crystal; system; theory; remark; stable charge state at the a-ZrO₂ VBM [e]; equilibrium defect charge in the n-type limit, EF = EC of amorphous ZrO₂ [e]
Zr-site Al near the a-ZrO₂/a-Al₂O₃ interface; z = 4.7 Å into a-ZrO₂ (z = 0 at interface 1), bonding neighbors: 6 O; HSE06; "one site in one model; shallow levels aren't counted"; 1; -1
an O vacancy near the interface of amorphous ZrO2 on amorphous SiO2; 1.4 Å into the amorphous SiO2 from interface 2, at a site bonded to 2 Si + 1 Zr; TASK; "one site in one model; shallow levels aren't counted"; 2; -1